{"formula": "Ta₂SbO₇", "sg": "Cc, No. 9", "xc": "r2SCAN+rVV10", "density [g/cm³]": 8.16, "energy above competing phases [meV/atom]": 16, "cohesive energy [eV/atom]": 6.59}
{"formula": "Ru₂InSb₅", "sg": "Cmc2₁, No. 36", "xc": "r2SCAN+rVV10", "density [g/cm³]": 8.82, "energy above competing phases [meV/atom]": 180, "cohesive energy [eV/atom]": 3.84, "states at Fermi level [per eV per atom]": 0.51}
{"formula": "Ag₂IrWO₆", "sg": "P1̄, No. 2", "xc": "r²SCAN", "density [g/cm³]": 7.88, "energy above competing phases [meV/atom]": 74, "cohesive energy [eV/atom]": 4.99, "states at Fermi level [per eV per atom]": 0.15}
{"formula": "Sn₂Se₂S", "sg": "R3̄m, No. 166", "xc": "rev-vdW-DF2", "density [g/cm³]": 5.66, "energy above competing phases [meV/atom]": 13, "states at Fermi level [per eV per atom]": 0.33}